PBEsol on HSE06 geometries gives a Si vacancy with added 2 H (charge -1; spin moment 1 μB; 2.1 Å into the 4H-SiC from the interface; nearest its centre are H at 0.9 Å, H at 0.9 Å and C at 1.8 Å) in a stack of heterostructure of SiO2 on 4H-SiC with (11-20) substrate orientation (remark: atoms' shifts narrowly missed their lab check; one small model of the interface) a defect-induced ΔEB(Si 2p) (initial state, one atom 3.0 Å from the defect center, lower of 2 distinct values there) of -0.70 eV, an initial-state Si 2p core-level shift (CLS) in binding energy due to the defect for a single atom at 3.0 Å from its centre (higher in value of 2 inequivalent sites there) of -0.59 eV, a defect-induced O 1s core-level binding-energy shift without final-state effects, for an individual atom 3.1 Å from the defect centre of -0.51 eV, a defect-induced ΔEB(Si 2p) (initial state, averaged over 2 atoms 3.1 Å from the defect center) of -0.54 eV, an initial-state defect-induced Si 2p BE shift (mean of 2 atoms, 3.2 Å from the defect's centre, 3rd highest of 3 sorts there) of -0.76 eV and a change in Si 2p binding energy on introducing the defect (initial-state model, single-atom value, 2nd highest among 3 kinds of site 3.2 Å from the defect centre) of -0.61 eV.